compound, symmetry, case, theory, remark, formation energy E_f [eV]
ThGeSe, I4/mmm, "neutral H interstitial, 30-atom cell, from the pure elements", SevenNet-0 (machine-learned potential), -, 0.0
HfZr3O8, P-4m2, "neutral Zr vacancy (site 1 of 2), 48-atom cell, from the pure elements", PBEsol, -, 16.6
Hf2ZrCN2, No. 164, "C(N)^0 center, supercell size: 24 atoms, reference: pure elements", revPBE, doubtful: it includes the strain energy of another functional's geometry, 1.4
C1b MnPtSb, -, "V(Mn)^0 center, supercell size: 24 atoms, reference: pure elements", r2SCAN, doubtful: it includes the strain energy of another functional's geometry, 1.8
VMoB4, No. 47, "neutral vanadium-on-Mo antisite defect, supercell size: 24 atoms, reference: pure elements", r2SCAN, doubtful: it includes the strain energy of another functional's geometry, -1.6
PbGeC2, No. 115, "V(C)^0 center, supercell size: 32 atoms, reference: pure elements", PBEsol, -, 0.0
Mg2CdSnO4, Pm, "neutral O vacancy (next to 1 Cd, 1 Mg and 2 Sn), 32-atom cell, from the pure elements", LDA, doubtful: it includes the strain energy of another functional's geometry, 3.7
In3PAs2, P3m1, "neutral In vacancy (next to 3 As and 1 P), 24-atom cell, from the pure elements", PBE, doubtful, 3.3
ordered HfSnS1.5Se2.5, No. 6, "V(S)^0 center (site 2 of 3), supercell size: 24 atoms, reference: pure elements", r2SCAN, doubtful: it includes the strain energy of another functional's geometry, 1.9
GaAlS3, No. 12, "Al(i)^0 center, supercell size: 30 atoms, reference: pure elements", PBE, -, 1.3
cristobalite-type boron phosphate, No. 82, "V(P)^0 center, supercell size: 48 atoms, reference: pure elements", PBE+D3(BJ), doubtful: it includes the strain energy of another functional's geometry, 15.3
Hf2CSn MAX phase, -, "V(Sn)^0 center, supercell size: 32 atoms, reference: pure elements", PBEsol, -, 2.6
MgZn5Se6, Pmm2, "neutral Zn vacancy (site 2 of 3), 24-atom cell, from the pure elements", LDA, doubtful: it includes the strain energy of another functional's geometry, 3.6
ordered Sn0.5Si0.125Ge0.375, No. 156, "V(Si)^0 center, supercell size: 32 atoms, reference: pure elements", PBEsol, -, 0.0
ordered GaTe0.5Se0.5, No. 156, "Ga(Te)^0 center (site 2 of 2), supercell size: 32 atoms, reference: pure elements", rSCAN, doubtful: it includes the strain energy of another functional's geometry, 2.6
NiSi2, Fm-3m, "neutral Ni-on-Si antisite, 24-atom cell, Ni-rich", RPBE, doubtful: it includes the strain energy of another functional's geometry, -0.7
ZrTe2 (zirconium ditelluride), No. 164, "H(i)^0 center, supercell of 27 atoms, under tellurium-rich conditions", LDA, doubtful: it includes the strain energy of another functional's geometry, 0.2
ordered In0.25Ga0.75Se0.625S0.375, No. 156, "V(Se)^0 center (site 5 of 5), supercell size: 48 atoms, reference: pure elements", LDA, doubtful: it includes the strain energy of another functional's geometry, 3.0
Si4Ge3Sn, Pmm2, "neutral Ge vacancy (next to 2 Ge and 2 Sn), 32-atom cell, from the pure elements", PET-MAD-S 1.6 (machine-learned potential), -, 1.8
rutile ruthenium dioxide, -, "V(Ru)^0 center, supercell of 24 atoms, under oxygen-rich conditions", LDA, doubtful: it includes the strain energy of another functional's geometry, -1.1
Sn2Si4C5Ge, Cm, "neutral C vacancy (site 4 of 5), 36-atom cell, from the pure elements", PBEsol, -, 0.8
calcite-type nickel carbonate, -, "H(i)^0 center, supercell size: 40 atoms, reference: pure elements", r2SCAN, doubtful: it includes the strain energy of another functional's geometry, 2.5
W2MoGe2Si4, No. 44, "V(W)^0 center, supercell size: 27 atoms, reference: pure elements", PBE, -, 2.6
α-TiNBr, Pmmn, "neutral Ti vacancy, 24-atom cell, from the pure elements", SevenNet-0+D3(BJ) (machine-learned potential), -, 8.6
ordered In0.25Ga0.75As0.5P0.5, No. 6, "In(Ga)^0 center (site 2 of 6), supercell size: 32 atoms, reference: pure elements", PBE, doubtful: it includes the strain energy of another functional's geometry, 0.6
ordered Hf0.75Ti0.25O2, No. 121, "V(Hf)^0 center (8-fold site), supercell size: 24 atoms, reference: pure elements", PBE, -, 16.0
cubic trivanadium silicide, -, "Si(V)^0 center, supercell of 32 atoms, under vanadium-rich conditions", PBEsol, -, 1.8
PdNi, No. 166, "Ni(Pd)^0 center, supercell of 32 atoms, under nickel-rich conditions", PBE, -, 0.1
ordered Sc0.5In0.5N, No. 166, "H(i)^0 center, -2% biaxial strain in the (0001) plane (cubic {111}), 28-atom supercell, referenced to the pure elements", PBEsol, -, 2.0
LaZnSbO, No. 129, "V(Sb)^0 center, supercell size: 32 atoms, reference: pure elements", PBE, doubtful, 1.4
rock-salt aluminum arsenide, -, "V(Al)^0 center, supercell of 54 atoms, under aluminum-rich conditions", r2SCAN, doubtful, 1.5
GeBi2Te4, No. 166, "Bi(Ge)^0 center, supercell size: 28 atoms, reference: pure elements", vdW-DF-cx, -, 0.4